Calculated properties

Compound & Case & Method & Remark & Initial-state O 1s binding-energy shift (relative to its element's mean in the defect-free film) [eV] & Initial-state O 1s binding-energy shift (relative to the same atom without the defect) [eV] \\
\hline
amorphous InGaZnO4 (cooled at 270 K/ps) & O atom (neighbours Zn at 1.89 Å (which has 4 O), Zn at 1.95 Å (5 O), In at 2.02 Å (5 O); 3.09 Å from the defect) at an O vacancy (charge +2; the missing O was bonded to 1 In, 1 Ga and 2 Zn; nearest metals In at 2.4 Å, Zn at 2.4 Å, Ga at 2.6 Å, Zn at 3.0 Å and Zn at 3.2 Å) & r2SCAN & not checked against measurements; a learned potential made the glass; without the cell's charged background, about 0.2 eV higher per unit of positive charge; with the core hole its sign may differ & -0.88 & 0.37 \\